{"formula": "ordered Ta1.5Nb2.5N3", "sg": "Amm2, #38", "xc": "PBEsol+DMFT", "max. long-lived d moment (PM state) [Bohr magnetons]": 0.073, "maximum equal-time d-shell moment [Bohr magnetons]": 1.638, "QP mass enhancement": 1.061}
{"formula": "Mn2ZnC", "sg": "R-3m, #166", "case": "P incorporated on the C sublattice, site fraction 1/7", "xc": "PBEsol+DMFT", "max. long-lived d moment (PM state) [Bohr magnetons]": 2.037, "maximum equal-time d-shell moment [Bohr magnetons]": 2.665}
{"formula": "Zr2CoNiSb2", "sg": "I-42d, #122", "xc": "PBEsol+DMFT", "max. long-lived d moment (PM state) [Bohr magnetons]": 0.077, "maximum equal-time d-shell moment [Bohr magnetons]": 1.357, "QP mass enhancement": 1.080}
{"formula": "RuCo3(11-20)", "sg": "P-6m2, #187", "case": "film thickness 6.4 Å", "xc": "PBEsol+DMFT", "max. long-lived d moment (PM state) [Bohr magnetons]": 1.384, "maximum equal-time d-shell moment [Bohr magnetons]": 1.798, "QP mass enhancement": 2.930}
{"formula": "Bi2O2Te", "sg": "I4/mmm, #139", "case": "Ru incorporated on the Bi sublattice, site fraction 1/10", "xc": "PBEsol+DMFT", "max. long-lived d moment (PM state) [Bohr magnetons]": 1.011, "maximum equal-time d-shell moment [Bohr magnetons]": 1.714}
{"formula": "PtPdNi2", "sg": "R-3m, #166", "case": "Co incorporated on the Ni sublattice (next to 9 Ni and 3 Pd), doped with 25% cobalt", "xc": "PBEsol+DMFT", "max. long-lived d moment (PM state) [Bohr magnetons]": 1.628, "maximum equal-time d-shell moment [Bohr magnetons]": 1.928}
{"formula": "Co2PtNi4", "sg": "Imm2", "xc": "PBEsol+DMFT", "max. long-lived d moment (PM state) [Bohr magnetons]": 1.271, "maximum equal-time d-shell moment [Bohr magnetons]": 1.761, "QP mass enhancement": 2.600}
{"formula": "MoV4SSe9", "sg": "R3m, #160", "case": "neutral vacancy on the Se sublattice (site 3 of 9), 45 atoms/cell", "xc": "PBEsol+DMFT", "max. long-lived d moment (PM state) [Bohr magnetons]": 0.914, "maximum equal-time d-shell moment [Bohr magnetons]": 2.000}
{"formula": "FePd2Ni6", "sg": "C2/m", "xc": "PBEsol+DMFT", "max. long-lived d moment (PM state) [Bohr magnetons]": 2.750, "maximum equal-time d-shell moment [Bohr magnetons]": 2.911}
{"formula": "W4Ni9", "sg": "R-3m, #166", "case": "neutral vacancy on the Ni sublattice (6-fold site), 52 atoms/cell", "xc": "PBEsol+DMFT", "max. long-lived d moment (PM state) [Bohr magnetons]": 0.160, "maximum equal-time d-shell moment [Bohr magnetons]": 1.060}
{"formula": "MgCr6P4", "sg": "P-6m2, #187", "xc": "PBEsol+DMFT", "max. long-lived d moment (PM state) [Bohr magnetons]": 0.655, "maximum equal-time d-shell moment [Bohr magnetons]": 2.038}
{"formula": "Ba2Nb5O9", "sg": "P4/mmm", "xc": "PBEsol+DMFT", "max. long-lived d moment (PM state) [Bohr magnetons]": 0.151, "maximum equal-time d-shell moment [Bohr magnetons]": 1.551}
{"formula": "ordered Hf0.75Zr0.25Co", "sg": "R-3m, #166", "xc": "PBEsol+DMFT", "max. long-lived d moment (PM state) [Bohr magnetons]": 0.548, "maximum equal-time d-shell moment [Bohr magnetons]": 1.510}
{"formula": "Zr2VTe4(0 0 1)", "sg": "C2/m, #12", "case": "film thickness 12.1 Å", "xc": "PBEsol+DMFT", "max. long-lived d moment (PM state) [Bohr magnetons]": 2.557, "maximum equal-time d-shell moment [Bohr magnetons]": 2.892}
{"formula": "cubic perovskite BaMoO3", "sg": "Pm-3m, #221", "xc": "PBEsol+DMFT", "max. long-lived d moment (PM state) [Bohr magnetons]": 0.472, "maximum equal-time d-shell moment [Bohr magnetons]": 1.789}
{"formula": "BaTiH4", "sg": "R-3m, #166", "xc": "PBEsol+DMFT", "remark": "doubtful: the cell's symmetry or starting geometry may have kept it from a lower structure", "max. long-lived d moment (PM state) [Bohr magnetons]": 0.683, "maximum equal-time d-shell moment [Bohr magnetons]": 1.781}
{"formula": "Sr2Ti2As2OF2(1 0 0)", "sg": "I4/mmm, #139", "case": "film thickness 4.0 Å", "xc": "PBEsol+DMFT", "max. long-lived d moment (PM state) [Bohr magnetons]": 0.699, "maximum equal-time d-shell moment [Bohr magnetons]": 1.583, "QP mass enhancement": 1.712}
{"formula": "HfCrRuAl", "sg": "F-43m", "xc": "PBEsol+DMFT", "max. long-lived d moment (PM state) [Bohr magnetons]": 3.074, "maximum equal-time d-shell moment [Bohr magnetons]": 3.371}
{"formula": "Ba2CoGe2O7", "sg": "P-42_1m, #113", "case": "neutral vacancy on the O sublattice (next to 1 Co and 1 Ge), 24 atoms/cell", "xc": "PBEsol+DMFT", "max. long-lived d moment (PM state) [Bohr magnetons]": 2.881, "maximum equal-time d-shell moment [Bohr magnetons]": 2.908}
{"formula": "Mn2VSi", "sg": "F-43m, #216", "xc": "PBEsol+DMFT", "max. long-lived d moment (PM state) [Bohr magnetons]": 1.606, "maximum equal-time d-shell moment [Bohr magnetons]": 2.384, "QP mass enhancement": 2.840}
{"formula": "CrAl", "sg": "Imma", "case": "(110) surface, 6.1 Å film", "xc": "PBEsol+DMFT", "max. long-lived d moment (PM state) [Bohr magnetons]": 2.798, "maximum equal-time d-shell moment [Bohr magnetons]": 3.248}
{"formula": "MnFe", "sg": "R-3m", "case": "(11-20) surface, 6.1 Å film", "xc": "PBEsol+DMFT", "max. long-lived d moment (PM state) [Bohr magnetons]": 3.106, "maximum equal-time d-shell moment [Bohr magnetons]": 3.399}
{"formula": "MoSi2-type Au2Al", "case": "Mo incorporated on the Al sublattice, site fraction 1/9", "xc": "PBEsol+DMFT", "max. long-lived d moment (PM state) [Bohr magnetons]": 0.842, "maximum equal-time d-shell moment [Bohr magnetons]": 1.994}
{"formula": "Sc3CoIn3Ge2(10-10)", "sg": "P-62m, #189", "case": "film thickness 6.1 Å", "xc": "PBEsol+DMFT", "max. long-lived d moment (PM state) [Bohr magnetons]": 0.323, "maximum equal-time d-shell moment [Bohr magnetons]": 1.440, "QP mass enhancement": 1.206}